Simulation summary

formula  case  method  remark  result
amorphous In-Ga oxide (In:Ga = 1:2)  O atom (neighbours Ga at 1.80 Å (which has 3 O), Ga at 1.89 Å (4 O); 1.94 Å from the defect) at an O vacancy with one H 3.7 Å away (charge 0; as H on metal; the missing O was bonded to 3 Ga; the metals nearest to the vacant site are Ga at 1.8 Å, Ga at 1.9 Å, In at 2.7 Å, Ga at 2.9 Å and Ga at 3.8 Å)  HSE06 on r²SCAN geometries  not checked against measurements; a learned potential made the glass; this form is never the stable one in HSE06  ¹⁷O isotropic hyperfine coupling constant -92.0 MHz; principal value of A(¹⁷O) with the smallest magnitude -82.0 MHz; ¹⁷O hyperfine tensor eigenvalue of second-largest magnitude -83.0 MHz; largest-magnitude principal component of the oxygen-17 hyperfine interaction -112 MHz
ZrO₂ in the antipolar Pbca structure, dual-substituted on the cation sublattice with 12.5% La and 6.25% Mo  stress-free, one quasi-random Zr26La4Mo2O64 cell  r²SCAN+rVV10  -  effective coordination number (ECN) of La 6.9; mean bond length around La 2.389 Å; effective coordination number (ECN) of Zr 6.6; mean bond length around Zr 2.151 Å; effective coordination number (ECN) of Mo 5.5; mean bond length around Mo 1.926 Å